Simulation summary

Task: estimate the CCSD(T)//PBE0-D3(BJ) result for the gas-phase reaction Pt(Me-amd)2 → Pt(Me-amd) + Me-amd (Me-amd: N,N'-dimethylacetamidinato) (remark: not checked against measurements; the program warned about an electronic state).
Answer: bond dissociation enthalpy (BDE) at 298 K 487.8 kJ mol⁻¹

Task: estimate the r²SCAN result for Hf on In's site next to interstitial O in InGaZnO4 (P2/m) (Ga and Zn ordered in rows, charge +1, on the In site with 6 O at 2.17 to 2.23 Å and the O site with 1 Ga at 1.94 Å and 3 In at 2.21 to 2.23 Å, atom: Ga with 4 O at 1.84 to 1.87 Å, 5.3 Å from the defect).
Answer: ground-state partial charge on gallium from Bader analysis 1.89 e and Bader charge difference Δq of Ga (defective minus pristine crystal) -0.04 e